{"compound": "CoPtNi2Ag4", "space_group": "I4mm", "method": "r2SCAN meta-GGA", "density of states N(E) averaged over approximately EF ± 0.2 eV [states/eV per atom]": 0.653, "spin polarization ratio near the Fermi energy [%]": -41.92, "elastic modulus C11 [GPa]": 127.0, "elastic modulus C12 [GPa]": 164.3, "elastic modulus C13 [GPa]": 118.3, "elastic modulus C33 [GPa]": 173.5}